With HSE06 ΔSCF on r²SCAN+rVV10 geometries, we obtain for a C atom (in a molecule with no bond to the surface; bonded to H and 2 C) of intact adsorbed hexafluoroacetylacetone (enol) on non-crystalline SiO2 carrying 4.1 OH per nm² of surface (adsorbed at a surface density of 0.69 × 10¹⁴ per cm²) (remark: not checked against measurements; one small patch, and a learned potential made the glass; the surface is metastable, as it has a lower form) a C 1s core-electron binding energy shift (ΔCEBE) relative to C bonded to H and 2 C in the free Hhfac molecule of -0.69 eV. With PBEsol ΔSCF on r²SCAN+rVV10 geometries, we obtain for a C atom (in C5CrO5; bonded to Cr, and to 2 Ni and 2 Al of the surface) of reacted Cr(CO)6 (split into C5CrO5 (on Al and Ni) and CO (on Ni)) on pristine NiAl(110) (adsorbed at a surface density of 1.08 × 10¹⁴ per cm²) (remark: not checked against measurements; other products may be lower) a carbon 1s binding energy plus the work function of the adsorbate-free surface, relative to the 1s binding energy of carbon bonded to oxygen and chromium in Cr(CO)6 vapor of -5.65 eV. With HSE06 ΔSCF, we obtain for a C atom (bonded to 1 N at 1.57 Å and 3 Si at 1.93 to 1.96 Å; bonded to the added N; 1.3 Å into the 4H-SiC from the interface at the Si face (0001) of 4H-SiC) at a C dangling bond (backed by three C, a C on a Si site of the top layer) with N in place of the C (charge 0; 0.9 Å into the 4H-SiC from the interface at the Si face (0001) of 4H-SiC) in a stack of 4H-SiC with SiO2 films on its polar faces (model 4) (remark: atoms' shifts narrowly missed their lab check; one small model of the interface) a C 1s binding energy shift with respect to the average in the interior of defect-free 4H-SiC of 1.38 eV. With r²SCAN ΔSCF on r²SCAN+rVV10 geometries, we obtain for a C atom (bonded to 2 H and 2 C; one of 2 alike) of intact adsorbed butanal on amorphous HfO2 with 6.7 OH per nm² (coverage 0.84 per nm²) (remark: not checked against measurements; one small patch, and a learned potential made the glass; a bond of the surface opens) a core-level C 1s binding-energy shift (relative to C bonded to 2 H and 2 C in gaseous butanal, 1.52 and 1.52 Å from its heavy neighbours) of -1.46 eV, an initial-state part of the C 1s shift (relative to C bonded to 2 H and 2 C in gaseous butanal, 1.52 and 1.52 Å from its heavy neighbours) of -0.32 eV and a final-state (screening) part of the C 1s shift (relative to C bonded to 2 H and 2 C in gaseous butanal, 1.52 and 1.52 Å from its heavy neighbours) of -1.14 eV. Calculations on a C atom (in C2H6ClSi; bonded to 3 H and Si; one of 2 alike) of reacted SiMe3Cl (split into C2H6ClSi (on Ga and N) and CH3 (on Ga)) on pristine GaN(10-10) (adsorbed at a surface density of 1.01 × 10¹⁴ per cm²) with HSE06 ΔSCF on r²SCAN+rVV10 geometries (remark: not checked against measurements; other products may be lower) yield a C 1s core-level shift with respect to C bound to 3 H and Si in gaseous trimethylchlorosilane of -0.81 eV. Calculations on a C atom (bonded to 2 O and C, and to N of the surface) of intact adsorbed acetic acid on bare, distorted (100) surface of cubic TaN (adsorbed at a surface density of 0.65 × 10¹⁴ per cm²) with r²SCAN ΔSCF on r²SCAN+rVV10 geometries (remark: not checked against measurements; the thin slab distorts; the surface is metastable, as it has a lower form; the slab is probably too thin, so it may be 0.4 eV off; at best metastable, as a reacted form is lower) yield a work-function-corrected C 1s BE shift (adsorbate-free surface Φ added) relative to C bonded to 2 O and C in gas-phase AcOH of -3.04 eV, an initial-state part of the C 1s XPS chemical shift relative to carbon with 2 O and one C as bonded neighbors in AcOH vapor (work function of the surface before adsorption added) of 0.42 eV and a screening contribution to the C 1s binding energy shift with respect to C bound to 2 O and C in gaseous AcOH (adsorbate-free surface work function added) of -3.46 eV. With r²SCAN ΔSCF on r²SCAN+rVV10 geometries, we obtain for a C atom (bonded to 3 H and C) of intact adsorbed EtSH on 0.25 ML O(fcc)/Ir(111)-(2×2) (adsorbed at a surface density of 0.98 × 10¹⁴ per cm²) (remark: not checked against measurements; the hole is probably overscreened in this small cell) a core-level C 1s binding-energy shift (relative to C bonded to 3 H and C in gaseous EtSH, after adding the adsorbate-free surface's work function) of -0.01 eV and a final-state (screening) part of the C 1s shift (relative to C bonded to 3 H and C in gaseous EtSH, after adding the adsorbate-free surface's work function) of -1.46 eV. Calculations on a C atom (bonded to 2 H, C and Al; one of 3 alike) of intact adsorbed AlEt3 on non-crystalline InGaZnO4 carrying 6.9 OH per nm² of surface (adsorbed at a surface density of 0.86 × 10¹⁴ per cm²) with r²SCAN ΔSCF on r²SCAN+rVV10 geometries (remark: not checked against measurements; one small patch, and a learned potential made the glass; the surface is metastable, as it has a lower form; at best metastable, as a reacted form is lower) yield a C 1s binding energy shift relative to C bonded to 2 H, C and Al in gas-phase triethylaluminum of -1.52 eV, an initial-state part of the C 1s shift (relative to C bonded to 2 H, C and Al in gaseous AlEt3) of -0.64 eV and a final-state (screening) part of the C 1s shift (relative to C bonded to 2 H, C and Al in gaseous AlEt3) of -0.88 eV. With HSE06 ΔSCF on r²SCAN+rVV10 geometries, we obtain for a C atom (in a molecule with no bond to the surface; bonded to 3 H and C) of intact adsorbed acetic acid on β-Si3N4(0001) slab terminated by 6.0 NH2 and 6.0 NH per square nanometer of surface (adsorbed at a surface density of 0.67 × 10¹⁴ per cm²) (remark: not checked against measurements) a C 1s core-level shift (CLS) from the line of C with bonds to 3 H and to C in gas-phase AcOH of -1.89 eV. Calculations on a C atom (bonded to H and 2 C) of intact adsorbed hexafluoroacetylacetone (enol) on bare alpha-Al2O3 (0001) (adsorbed at a surface density of 0.73 × 10¹⁴ per cm²) with HSE06 ΔSCF on r²SCAN+rVV10 geometries (remark: not checked against measurements; at best metastable, as a reacted form is lower; a bond of the surface opens) yield a C 1s core-electron binding energy shift (ΔCEBE) relative to C bonded to H and 2 C in the free Hhfac molecule of -1.66 eV. With PBEsol ΔSCF on r²SCAN+rVV10 geometries, we obtain for a C atom (in C5MoO5; bonded to O and Mo; one of 5 alike) of reacted Mo(CO)6 (split into C5MoO5 (on Co and Si) and CO (on Co)) on bare CoSi2(111), ending in a Si-Co-Si trilayer (coverage 0.91 per nm²) (remark: not checked against measurements; other products may be lower) a chemical shift ΔEb of the C 1s photoelectron line after adding the work function of the surface without adsorbates, taking C attached to O and Mo in gas-phase Mo hexacarbonyl as zero of -2.12 eV. Calculations on a C atom (in CH3AlCl; bonded to 3 H and Al) of reacted AlMeCl2 (split into CH3AlCl (on Ru) and Cl (on Ru)) on bare Ru(0001) surface (adsorbed at a surface density of 0.99 × 10¹⁴ per cm²) with RPBE ΔSCF on r²SCAN+rVV10 geometries (remark: not checked against measurements; other products may be lower) yield a core-level C 1s binding-energy shift (relative to C bonded to 3 H and Al in gaseous AlMeCl2, after adding the adsorbate-free surface's work function) of -2.40 eV. With PBEsol ΔSCF on r²SCAN+rVV10 geometries, we obtain for a C atom (in C5H5Co; bonded to H, 2 C and Co; one of 5 alike) of the adsorbed product of the step Si-H* + CoCp2 → Si-Co(C5H5)* + CpH on H/Si(100)-(2×1) (1 ML, one H per dimer atom) (adsorbed at a surface density of 0.85 × 10¹⁴ per cm²) (remark: not checked against measurements; the product may have lower forms; less sure, as electrons probably drifted into a level that the hole pulls down) a C 1s core-level shift with respect to C bound to 4 H atoms in gaseous CH4 of -1.43 eV. Calculations on a C atom (in CH3S; bonded to 3 H and S) of reacted MeSH (split into CH3S (on Ru) and H (on Ru)) on pristine RuAl(110) (adsorbed at a surface density of 1.00 × 10¹⁴ per cm²) with RPBE ΔSCF on r²SCAN+rVV10 geometries (remark: not checked against measurements; other products may be lower) yield a core-level C 1s binding-energy shift (relative to C bonded to 3 H and S in gaseous MeSH, after adding the adsorbate-free surface's work function) of -2.52 eV. With r²SCAN ΔSCF on r²SCAN+rVV10 geometries, we obtain for a C atom (in C6H16N, which has no bond to the surface; bonded to 3 H and C; one of 3 alike) of reacted NEt3 (turned into C6H16N (with H from the slab, with no bond to the surface)) on TiN(111) with a complete O monolayer at the would-be N positions and 1/3 ML of H bound to O (adsorbed at a surface density of 1.08 × 10¹⁴ per cm²) (remark: not checked against measurements; an idealized termination; other products may be lower; the hole is probably overscreened in this small cell; a charge-transfer final state, so the main line may lie higher) a core-level C 1s binding-energy shift (relative to C bonded to 3 H and C in gaseous NEt3, after adding the adsorbate-free surface's work function) of -0.36 eV and a final-state (screening) part of the C 1s shift (relative to C bonded to 3 H and C in gaseous NEt3, after adding the adsorbate-free surface's work function) of -1.54 eV. Calculations on a C atom (bonded to H and 2 C, and to Cu of the surface; one of 2 alike) of intact adsorbed MgCp2 on bare Cu(111) surface (adsorbed at a surface density of 1.14 × 10¹⁴ per cm²) with RPBE ΔSCF on r²SCAN+rVV10 geometries (remark: not checked against measurements; partly dissociated, with a bond stretched by over 18%; at best metastable, as a reacted form is lower) yield a core-level C 1s binding-energy shift (relative to C bonded to H, 2 C and Mg in gaseous MgCp2, after adding the adsorbate-free surface's work function) of -1.50 eV.